1. Mo1 Ni2 (P6/mmm, hexagonal): WC formation energy -0.1 eV per atom
2. Ge1 O2 (Cc, monoclinic): DFT-LDA (remark: doubtful: it includes the strain energy of another functional's geometry) formation energy -1.8 eV per atom [experimental value: Ge1 O2 (phase not stated): formation enthalpy = -551 kJ/mol (298 K)]
3. Cu1 Fe1 Hf2 (Fm3̄m, cubic): AM05 formation energy -0.2 eV per atom
4. Be4 S1 Se3 (Amm2, orthorhombic): r²SCAN+D3(BJ) formation energy -0.9 eV per atom
5. Cs2HfBr2I4 (C2/m): LAK (remark: doubtful: it includes the strain energy of another functional's geometry) formation energy -1.8 eV per atom
6. Al1 Na1 P2 S6 (C2, monoclinic): rVV10 formation energy -0.7 eV per atom
7. Au3 Sb1 Se1 Te3 (R3m, rhombohedral): MACE-MPA-0 (machine-learned potential) formation energy 0.0 eV per atom
8. N1 O2 Sr1 V1 (Ima2, orthorhombic): optB88-vdW (remark: doubtful: it includes the strain energy of another functional's geometry) formation energy -2.5 eV per atom
9. As1 Mg2 P1 Sr1 (P3m1, trigonal): vdW-DF3-opt1 formation energy -1.0 eV per atom
10. Ni1 Si1 (P4/nmm, tetragonal): DFT (PBEsol) formation energy -0.5 eV per atom [experimental value: Ni1 Si1 (Pnma): formation enthalpy = -20.6 kcal/mol, or -0.447 eV/atom (298 K)]
11. B1 C1 Na1 (P6₃/mmc, hexagonal): PET-OMAD-S (machine-learned potential) formation energy 0.0 eV per atom
12. Bi1 Br5 Cl1 Hg1 Rb1 (P1, triclinic): r2SCAN meta-GGA formation energy -1.2 eV per atom
13. B1 C1 Co4 Sc2 Si2 (Amm2, orthorhombic): r2SCAN meta-GGA formation energy -0.5 eV per atom
14. Cr1 Ru2 Sn1 (R3̄m, rhombohedral): optB86b-vdW (remark: doubtful: it includes the strain energy of another functional's geometry) formation energy 0.0 eV per atom
15. Al3 Nb1 Pd2 (P4/mmm, tetragonal): DFT (PBEsol) formation energy -0.7 eV per atom
16. B4 Sc1 Y1 (Pmma, orthorhombic), 2 + 2 superlattice: r2SCAN meta-GGA formation energy -0.7 eV per atom
17. Mo4 Rh1 (R3̄m, rhombohedral): DFT (PBEsol) formation energy 0.1 eV per atom
18. Cu2 Pd1 Sr1 (R3̄m, rhombohedral): r²SCAN+SOC (remark: doubtful: it includes the strain energy of another functional's geometry) formation energy -0.3 eV per atom
19. Ag2 Au3 Zn1 (P4/mmm, tetragonal): HSE06 hybrid DFT formation energy -0.1 eV per atom
20. SrAuP (P-6m2): DFT (PBEsol) formation energy -0.9 eV per atom
21. Ga3 In3 La2 Sc4 (I4/mmm, tetragonal): vdW-DF-cx (remark: doubtful: it includes the strain energy of another functional's geometry) formation energy -0.5 eV per atom
22. Al1 In1 Sc1 (F4̄3m, cubic): r2SCAN meta-GGA formation energy -0.2 eV per atom
23. Co3 Hf1 In3 Zn3 Zr2 (Imm2, orthorhombic): PET-OMat-S (machine-learned potential) formation energy -0.2 eV per atom
24. Ba1 S2 (I4/mcm, tetragonal): r2SCAN meta-GGA formation energy -1.7 eV per atom
25. Fe1 Mn2 Nb3 Ru6 (Immm, orthorhombic): r2SCAN meta-GGA formation energy -0.3 eV per atom
26. Cd2BeZnS2Se2 (Pm): DFT-LDA (remark: doubtful: it includes the strain energy of another functional's geometry) formation energy -0.7 eV per atom
27. Al3 As3 Bi1 In1 (P3m1, trigonal): LAK formation energy -0.3 eV per atom
28. RbK2H3 (Immm): DFT (PBEsol) formation energy -0.2 eV per atom
29. Br6 Ca2 Sr1 (P6̄2m, hexagonal): r2SCAN meta-GGA formation energy -2.4 eV per atom
30. CaRhZn (Imma): DFT (PBEsol) formation energy -0.5 eV per atom
31. Li5Pd (P-62m): PET-MAD-S 1.6 (machine-learned potential) formation energy -0.2 eV per atom
32. Hf2 P1 Zr2 (P3̄m1, trigonal): r2SCAN meta-GGA formation energy -0.5 eV per atom